When Sn₅MgO₆ (space group No. 99) is calculated with rev-vdW-DF2, the direction-averaged hole mass mh (harmonic mean) is 1.343 m₀.
We ran DFT (PBE) on Ga₃NAs₂ (space group No. 156) and found that its density of states within about 0.2 eV of the Fermi energy is 0.104 states/eV per atom, its VRH shear modulus G is 34.97 GPa, its VRH Young's modulus is 90.44 GPa, its elastic stiffness coefficient c11 is 112.4 GPa, its elastic stiffness coefficient c12 is 58.09 GPa and its elastic stiffness coefficient c13 is 38.93 GPa.
When orthorhombic PtSi (space group Pnma) (+1% uniaxial strain along [100]) is calculated with DFT (PBEsol), the density of states within about 0.2 eV of the Fermi energy is 0.237 states/eV per atom, the strain-induced change in total energy is 1.001 meV per atom and the uniaxial stress (tension positive) is 2.073 GPa.
We ran r2SCAN+D3(BJ)-ATM on ZrAl₂BaO₆ (space group No. 155) and found that its mean atomic volume is 10.8 Å³/atom.